DFT results

Within r²SCAN+SOC, boron at the carbon position (next to 6 Hf) in HfNbAlC (P-3m1, no. 164) (1 in every 8 substituted) is found to have a density of states within about 0.4 eV of the Fermi level of 0.352 states/eV per atom. SnWTe4 (P-6m2) was studied in optB88-vdW, where its density of states within about 0.4 eV of the Fermi level equals 0.406 states/eV per atom. Within r2SCAN, TiTa7Al2C6 (P3m1, no. 156) is found to have a density of states within about 0.4 eV of the Fermi level of 0.244 states/eV per atom. Experiment gives CoFe (Pm-3m) an ordered moment of 2.8 μB (for Fe, ordered alloy, approximate, neutron diffraction and magnetization). CoFe (Cmmm) was studied in PBEsol, where its density of states within about 0.4 eV of the Fermi level equals 0.916 states/eV per atom, its spin polarisation near the Fermi level equals -60.07 % and its largest spin moment on one atom equals 2.586 μB. Within RPBE+D3, aluminum at the mercury position (site 2 of 2) in Li3Mg3Hg2 (P-6m2, no. 187) (1 in every 6 substituted) (remark: doubtful) is found to have a density of states within about 0.4 eV of the Fermi level of 0.335 states/eV per atom. Lanthanum at the strontium position in C15 SrPt2 (1 in every 8 substituted) was studied in revTPSS, where its density of states within about 0.4 eV of the Fermi level equals 0.585 states/eV per atom. Iridium at the cobalt position in CoCuGa3 (P3m1, no. 156) (1 in every 6 substituted) was studied in PBE, where its density of states within about 0.4 eV of the Fermi level equals 0.331 states/eV per atom. The neutral molybdenum vacancy in TiMoSe4 (P-6m2, no. 187) (24-atom simulation cell) was studied in LDA, where its density of states within about 0.4 eV of the Fermi level equals 0.591 states/eV per atom. Within r²SCAN+D4, TlIn (R-3m, no. 166) is found to have a density of states within about 0.4 eV of the Fermi level of 0.466 states/eV per atom. Nb3CN2 (Amm2, no. 38) was studied in PBEsol (remark: doubtful: the average over energy may be far from the value at the Fermi level itself, and can even change the other way), where its density of states within about 0.4 eV of the Fermi level equals 0.413 states/eV per atom. Within rev-vdW-DF2, N substituting for Ge (next to 3 Ge and 1 Sn) in Sn4SiGe5 (R3m) (20% N) is found to have a density of states within about 0.4 eV of the Fermi level of 0.283 states/eV per atom. Within WC, Sr2TiVO6 (P4/mmm, no. 123) is found to have a density of states within about 0.4 eV of the Fermi level of 0.230 states/eV per atom and a spin polarisation near the Fermi level of 57.07 %. Within PBE+D3(BJ), Br substituting for Se (site 3 of 4) in NbW2MoSe8 (P-6m2) (1 in 24) is found to have a density of states within about 0.4 eV of the Fermi level of 0.284 states/eV per atom. L12 Fe3Ni was studied in PBEsol, where its density of states within about 0.4 eV of the Fermi level equals 1.433 states/eV per atom, its spin polarisation near the Fermi level equals 16.49 %, its shear modulus (Hill average) equals 102.8 GPa, its Young's modulus (Hill average) equals 258.6 GPa, its largest spin moment on one atom equals 1.783 μB and its Poisson's ratio (Hill average) equals 0.259. Within LDA, a neutral Sn vacancy in GeSiCSn (R3m) (28-atom cell) is found to have a density of states within about 0.4 eV of the Fermi level of 0.247 states/eV per atom. Sn substituting for Al (site 3 of 3) in ZrAl3 (C2/m) (1 in 24) was studied in r2SCAN, where its density of states within about 0.4 eV of the Fermi level equals 0.259 states/eV per atom. Mn4Co3IrSi4 (Pm, no. 6) was studied in LDA, where its density of states within about 0.4 eV of the Fermi level equals 0.926 states/eV per atom, its spin polarisation near the Fermi level equals -5.36 %, its largest spin moment on one atom equals 2.410 μB and its energy of mixing from MnCoSi and MnIrSi in the Pnma structure equals 14.34 meV/atom. MoAs (P63/mmc, no. 194) was studied in revTPSS, where its density of states within about 0.4 eV of the Fermi level equals 0.492 states/eV per atom. Within GFN1-xTB (tight binding), the neutral silicon vacancy (next to 2 C) in Ge3Si2C (Cm, no. 8) (36-atom simulation cell) is found to have a density of states within about 0.4 eV of the Fermi level of 0.235 states/eV per atom. Within LAK, a neutral nitrogen-on-carbon antisite in TiHfCN (R3m, no. 160) (28-atom simulation cell) is found to have a density of states within about 0.4 eV of the Fermi level of 0.293 states/eV per atom. Within r2SCAN, aluminum at the germanium position in WMoGe2Si2 (Cmmm, no. 65) (1 in every 12 substituted) is found to have a density of states within about 0.4 eV of the Fermi level of 0.165 states/eV per atom. The neutral aluminum vacancy (10-fold site) in PtCuAl4 (R-3m, no. 166) (24-atom simulation cell) was studied in LDA, where its density of states within about 0.4 eV of the Fermi level equals 0.352 states/eV per atom. Within PBEsol, molybdenum at the titanium position in Ti2CGe MAX phase (1 in every 16 substituted) is found to have a density of states within about 0.4 eV of the Fermi level of 0.443 states/eV per atom. Within r2SCAN, VZrCN (P3m1, no. 156) is found to have a density of states within about 0.4 eV of the Fermi level of 0.443 states/eV per atom, a spin polarisation near the Fermi level of 11.25 % and a largest spin moment on one atom of 0.714 μB. Within LDA, the neutral oxygen vacancy in Mn2OS (R-3m, no. 166) (28-atom simulation cell) (remark: not the ground state) is found to have a density of states within about 0.4 eV of the Fermi level of 0.590 states/eV per atom, a spin polarisation near the Fermi level of -2.29 %, a net spin moment of the cell of 56.94 μB and a largest spin moment on one atom of 4.197 μB. Within r2SCAN, carbon at the nitrogen position (next to 5 Hf and 1 V) in Hf3VN4 (Cmmm, no. 65) (1 in every 16 substituted) is found to have a density of states within about 0.4 eV of the Fermi level of 0.220 states/eV per atom, a spin polarisation near the Fermi level of -14.74 %, a net spin moment of the cell of 7.389 μB and a largest spin moment on one atom of 1.741 μB. A neutral Ta-on-Nb antisite in TaNbC (P3m1) (27-atom cell) was studied in PBEsol, where its density of states within about 0.4 eV of the Fermi level equals 0.361 states/eV per atom. Hf2S (P63/mmc) was studied in PBEsol, where its density of states within about 0.4 eV of the Fermi level equals 0.432 states/eV per atom. CoNiSi4 (R-3m, no. 166) was studied in PBE, where its density of states within about 0.4 eV of the Fermi level equals 0.177 states/eV per atom. Pb substituting for Ge (next to 4 Pd and 5 Pt) in PdPtGe (Cm) (1 in 9) was studied in r2SCAN, where its density of states within about 0.4 eV of the Fermi level equals 0.207 states/eV per atom. HfZrN2 (P-6m2, no. 187) was studied in PBEsol, where its density of states within about 0.4 eV of the Fermi level equals 0.246 states/eV per atom. Ag2Al3 (P-3m1, no. 164) was studied in WC, where its density of states within about 0.4 eV of the Fermi level equals 0.327 states/eV per atom.